First-principles data

Within RPA@r2SCAN, AuSnSb [P3m1, #156] (remark: doubtful: it includes the strain energy of another functional's geometry) is found to have a formation enthalpy of 0.0 eV/atom. double perovskite Ba2MgTeO6 was studied in rSCAN (remark: doubtful: it includes the strain energy of another functional's geometry), where its formation enthalpy equals -2.6 eV/atom. Ag2P2O7 [C2/m, #12] was studied in rVV10 (remark: doubtful: it includes the strain energy of another functional's geometry), where its formation enthalpy equals -1.5 eV/atom. Ag2HgSiSeTe3 [Cm, #8] was studied in MACE-MPA-0 (machine-learned potential), where its formation enthalpy equals -0.2 eV/atom. SrSnS2 [Pmc21] was studied in rev-vdW-DF2, where its formation enthalpy equals -1.5 eV/atom. Within rVV10, Nb3SeS8 [C2/m, #12] is found to have a formation enthalpy of -0.8 eV/atom. Within r²SCAN, Zn2HgS3 [I212121, #24] is found to have a formation enthalpy of -0.6 eV/atom. Within optPBE-vdW, HfLiNi [I4mm] is found to have a formation enthalpy of -0.1 eV/atom. Within LDA, HfSn2S2Se4 [P3m1, #156] (remark: doubtful: it includes the strain energy of another functional's geometry) is found to have a formation enthalpy of -0.8 eV/atom. SrSnSSe [P4/mmm, #123] was studied in PET-MAD-S 1.6 (machine-learned potential), where its formation enthalpy equals -1.4 eV/atom. Within r²SCAN, Au7Ge [Fm-3m, #225] is found to have a formation enthalpy of 0.1 eV/atom. MgCdHgSe3 [Cm, #8] was studied in LDA, where its formation enthalpy equals -0.6 eV/atom. Within HSE06, AlGa3N2P2 [P3m1] is found to have a formation enthalpy of -0.3 eV/atom. Within GGA-PBEsol, SrCaAgBi [F-43m, #216] is found to have a formation enthalpy of -0.6 eV/atom. Cs2AgIrCl6 [Fm-3m] was studied in vdW-DF-cx, where its formation enthalpy equals -1.5 eV/atom. Within MACE-MPA-0 (machine-learned potential), Ni3Si [P63/mmc] is found to have a formation enthalpy of -0.4 eV/atom. In the lab, Ni3Si (Pm-3m) shows a formation enthalpy of -149 kJ/mol, or -0.386 eV/atom (298 K). Li2In [Cmcm, #63] was studied in HSE06, where its formation enthalpy equals -0.3 eV/atom. CsMg4P2As [P4/mmm] was studied in SG4, where its formation enthalpy equals -0.6 eV/atom. Within PET-OMat-S (machine-learned potential), InGa5P6 [R3, #146] is found to have a formation enthalpy of -0.4 eV/atom. RuPtCuAl [Pmmm, #47] was studied in r²SCAN, where its formation enthalpy equals -0.4 eV/atom. LaY3In4O12 [Pm, #6] was studied in r²SCAN, where its formation enthalpy equals -2.8 eV/atom. Within LDA, Ba2PdH4 [I4/mmm, #139] (remark: doubtful: it includes the strain energy of another functional's geometry) is found to have a formation enthalpy of -0.6 eV/atom. HfNbN2 [Pmma, #51] was studied in GGA-PBEsol, where its formation enthalpy equals -1.5 eV/atom. Within GGA-PBEsol, BaPbTe2 [R-3m, #166] is found to have a formation enthalpy of -1.1 eV/atom. Ti6C3N2 [C2/m] was studied in WC (remark: doubtful: it includes the strain energy of another functional's geometry), where its formation enthalpy equals -1.5 eV/atom. Within LDA, LaAg2Al3 [P6/mmm, #191] is found to have a formation enthalpy of -0.4 eV/atom. Zn3AsCl3 [Pm] was studied in GGA-PBEsol, where its formation enthalpy equals -0.8 eV/atom. Within r²SCAN, ordered K0.5Na0.5MgSn2O5F [C2/m, #12] is found to have a formation enthalpy of -2.1 eV/atom. Within HSE06, ordered TiSi0.5Ge1.5 [C2, #5] (remark: doubtful: it includes the strain energy of another functional's geometry) is found to have a formation enthalpy of -0.5 eV/atom. half-Heusler HfIrAs [F-43m] was studied in WC, where its formation enthalpy equals -0.9 eV/atom. YCuZn4 [R3m, #160] was studied in HSE06, where its formation enthalpy equals -0.2 eV/atom. Within r2SCAN+rVV10, NiHfN2 [I41/amd, #141] (remark: not the ground state; doubtful) is found to have a formation enthalpy of -0.9 eV/atom.